Calculated properties

[hybrid DFT (HSE06)] Sr2NiI (space group P2_1/m), on the lattice of Sr2PtI: N(E) within ~0.2 eV of E_F = 0.342 states/eV per atom
[DFT (PBEsol)] PuAl (space group P4/mmm): net spin moment = 2.61 μ_B/atom
[hybrid DFT (HSE06)] InIrF6 (space group R-3): theoretical E_g^dir = 3.631 eV
[MACE-MPA-0 (machine-learned potential)] ScAg5As (space group P4/mmm): formation enthalpy = 0.00 eV per atom